TiGe (space group P4/mmm) was studied in rev-vdW-DF2, where its N(E) within ~0.2 eV of E_F equals 0.575 states/eV per atom and its Fermi-surface average of v_F equals 3.935 10⁵ m/s.